Calculated properties

compound & space group & case & theory & remark & result \\
\hline
MgGeZn4O6 & P3 & - & r2SCAN meta-GGA & doubtful & hole mass (harmonic mean over directions) 3.219 m_e \\
rhombohedral InKSe$_{2}$ & R$\bar{3}$m, rhombohedral & on the lattice of AgInSe2 & SevenNet-l3i5 (machine-learned potential) & - & shear modulus (Hill average) 23.52 GPa; Young's modulus (Hill average) 64.93 GPa; elastic constant C11 118.9 GPa; elastic constant C12 75.66 GPa; elastic constant C13 80.91 GPa; elastic constant C33 103.6 GPa \\
tetragonal Nb$_{2}$Ru & I4/mcm, tetragonal & - & r2SCAN meta-GGA & - & volume 17.2 Å³ per atom \\
trigonal Al$_{3}$CN$_{5}$Ti$_{3}$ & P3m1, trigonal & - & OFR2 & doubtful: it includes the strain energy of another functional's geometry & formation energy -1.45 eV per atom \\
cubic Au$_{3}$MoTe$_{4}$ & P$\bar{4}$3m, cubic & - & DFT-LDA & - & density of states within about 0.2 eV of the Fermi level 0.891 states/eV per atom; spin polarisation near the Fermi level 18.87 %; largest spin moment on one atom 0.348 μB \\
trigonal Pb$_{6}$SSe$_{3}$Te$_{2}$ & P3m1, trigonal & - & PET-OMAD-S (machine-learned potential) & - & formation energy -0.47 eV per atom \\
orthorhombic CoSiTa & Pnma, orthorhombic & - & LDA (VWN) & - & calculated band gap 0.00 eV \\
monoclinic Cu$_{3}$Se$_{2}$Tl & C2/m, monoclinic & - & r2SCAN meta-GGA & - & calculated smallest direct gap 0.402 eV \\
hexagonal CaSe$_{2}$Y & P6$_{3}$/mmc, hexagonal & - & MS0 & - & density of states within about 0.2 eV of the Fermi level 0.381 states/eV per atom; energy relative to the R-3m structure 52.36 meV/atom \\
monoclinic Br$_{3}$Cl$_{2}$GeIRb$_{2}$ & Cm, monoclinic & Cm order with 50% unlike pairs & HSE06 hybrid DFT & - & reflectance at 589 nm 13.95 %; refractive index at 589 nm 2.181; extinction coefficient at 589 nm 0.139; refractive index at 193 nm 2.598; extinction coefficient at 193 nm 0.833 \\
orthorhombic SeSr$_{4}$Te$_{3}$ & Cmmm, orthorhombic & on the lattice of Ca4SeTe3 & DFT (PBEsol) & - & bulk modulus 68 GPa \\
SiC & P3m1 & +2% uniaxial strain along [1-100] & HSE06 hybrid DFT & - & mean transverse strain -0.271 % \\
cubic Pd$_{3}$V & Pm$\bar{3}$m, cubic & +0.5% biaxial strain in the (001) plane & MACE-MPA-0 (machine-learned potential) & - & energy relative to the unstrained cell 0.586 meV/atom; mean in-plane stress, positive in tension 1.237 GPa \\
trigonal C$_{5}$NbSi$_{3}$Ti & P3m1, trigonal & - & CHGNet 0.3.0 (machine-learned potential) & - & volume 11.7 Å³ per atom \\
orthorhombic S$_{2}$SeY$_{2}$ & Immm, orthorhombic & - & r2SCAN meta-GGA & - & hole mass (harmonic mean over directions) 0.705 m_e; shear modulus (Hill average) 28.05 GPa; Young's modulus (Hill average) 71.95 GPa; highest zone-centre vibration of the computed cell 308.7 cm⁻¹; Poisson's ratio (Hill average) 0.283; longitudinal speed of sound in a polycrystal 4.899 km/s \\
tetragonal Ag$_{8}$Ta & I4/mmm, tetragonal & at 2 GPa & rMS-RPBEl & - & density of states within about 0.2 eV of the Fermi level 0.390 states/eV per atom \\
CuZn2AlTe4 & C2 & - & HSE06 hybrid DFT & - & density 5.384 g/cm³; mean distance to the nearest neighbour 2.615 Å \\
monoclinic Au$_{2}$NaRb$_{3}$Sb$_{2}$ & Pm, monoclinic & - & r2SCAN meta-GGA & - & formation energy -0.57 eV per atom \\
tetragonal CeIn$_{2}$Li$_{4}$Y & P4/mmm, tetragonal & - & DFT (PBEsol) & - & density 5.057 g/cm³; mean distance to the nearest neighbour 2.957 Å; lattice constant a 4.839 Å; lattice constant c 6.823 Å; mean distance from the Li site to its 14 nearest neighbours 3.156 Å \\
Ga4NP2As & Cm & +1.5% uniaxial strain along [001] & r2SCAN meta-GGA & - & longest distance from N to its first shell of neighbours 2.139 Å; mean transverse strain -0.341 % \\
tetragonal As$_{4}$Be$_{2}$GeSn & I$\bar{4}$, tetragonal & - & r²SCANh & - & calculated band gap 1.38 eV \\
trigonal AlAsB$_{5}$P$_{5}$ & P3m1, trigonal & - & GFN1-xTB (tight binding) & - & volume 13.6 Å³ per atom \\
trigonal Fe$_{7}$Ni$_{2}$ & P$\bar{3}$m1, trigonal & +3.6% biaxial strain in the (0001) plane & MEAM (force field) & - & volume 12.3 Å³ per atom \\
hexagonal AgBa$_{2}$LiP$_{2}$ & P$\bar{6}$m2, hexagonal & - & SOGGA11 & - & elastic Debye temperature 268.9 K \\